Simulation summary

We ran GGA-PBE on wurtzite zinc monoselenide and found that its electron effective mass is 0.09 m_e. Measurements on ZnSe (F-43m) find an electron mass of 0.14 m_e (298 K).

We ran LDA on trigonal Al2GaN3 in P-3m1 and found that its electron effective mass is 0.35 m_e.